Ga2AlIn2P3S3 in Pmm2
functional: vdW-DF
energy of formation: -0.62 eV per atom

HfSrP2 in R3m, Ge_P (6-fold site), on 1 of 14 sublattice sites
functional: DFT-r2SCAN
substitution energy: 2.22 eV

CuSrSi3 in I4mm, Ge_Si (5-fold site), on 1 of 27 sublattice sites
functional: vdW-DF2
substitution energy: -0.10 eV

Sn2InAg5Au4 in P3m1
functional: DFT-PBEsol
density of states within about 0.4 eV of the Fermi level: 0.297 states/eV per atom

Fe2Pd3Ni in C2/m, (100) surface, 7.9 Å film
functional: DFT-r2SCAN
calculated band gap: 0.00 eV

SnZr4PN2 in P-6m2, (11-20) slab, t_film = 8.3 Å
functional: DFT-PBEsol
surface energy: 1.88 J/m²

InCuCl4 in I-4
functional: PET-OMAD-S (machine-learned potential)
remark: doubtful: it relaxed to a cell whose proportions differ from the given one's by over 8%
shear modulus (Hill average): 4.78 GPa
Young's modulus (Hill average): 10.81 GPa
elastic constant C11: 8.49 GPa
elastic constant C12: -0.27 GPa
elastic constant C13: 5.17 GPa
elastic constant C33: 14.87 GPa

AgYS2 in C2/m, (001) slab, t_film = 12.2 Å
functional: DFT-r2SCAN
ionization potential: 5.52 eV